Calculated properties

[DFT (PBE)] Fe₂Co₃Al (P4/mmm, tetragonal) (remark: doubtful): spin polarisation near the Fermi level = -22.84 %
[DFT (r2SCAN)] Z-phase NbCrN(100), 7.5 Å thick film (remark: doubtful): spin polarisation near the Fermi level = 9.55 %, largest spin moment on one atom = 2.744 μB
[revPBE] Sr₂SbVO₆ (Pm, monoclinic): spin polarisation near the Fermi level = 66.61 %, largest spin moment on one atom = 0.694 μB
[DFT (PBEsol)] FePd₂Co₃Ni₃ (P31m, trigonal): spin polarisation near the Fermi level = -65.81 %, largest spin moment on one atom = 2.799 μB, energy of mixing from FeCoNi and PdCoNi in the P3m1 structure = -20.97 meV/atom